Simulation summary

DFT-r2SCAN predicts that niningerite (magnesium sulfide) has a shear modulus G of 58 GPa and a Young's modulus of elasticity of 139 GPa.
DFT-r2SCAN gives OsBe5 (F-43m) a shear modulus G of 85 GPa and a Young's modulus of elasticity of 220 GPa.
r²SCAN+rVV10 predicts that cubic aluminum arsenide has a shear modulus G of 45 GPa and a Young's modulus of elasticity of 112 GPa. When it is measured, the shear modulus is 42.4 GPa and the Young's modulus is 116 GPa.
DFT-r2SCAN predicts that Na3CuAl4O8 (P1) has a shear modulus G of 46 GPa and a Young's modulus of elasticity of 120 GPa.